First-principles data

Formula  Space group  Case  Theory  Remark  Quadrupole coupling eQVzz/h of ⁶⁹Ga [MHz]
wurtzite GaN  P63mc  Mg on Ga's site next to Zn on Ga's site, charge -1, spin 1/2, about C1 symmetry, nucleus: Ga with 4 N at 1.92 to 1.95 Å, 1.92 Å from the atom with the most spin, mean of 2 alike  DD-PBE0 on HSE06 geometries  the sign means little, as η is near 1  3.67